First-principles data

r²SCAN predicts that orthorhombic BiIn₂O₈Ru [Cmmm, No. 65] has an elastic constant (C44) of 43.7 GPa, an elastic constant (C55) of 91.7 GPa and an elastic constant (C66) of 25.8 GPa. r²SCAN+rVV10 gives CdGaSbTe [R3m] an elastic constant (C11) of 80.3 GPa, an elastic constant (C12) of 30.5 GPa, an elastic constant (C13) of 28.7 GPa, an elastic constant (C33) of 96.4 GPa, an elastic constant (C44) of 19.2 GPa and an elastic constant (C14) of -6.7 GPa.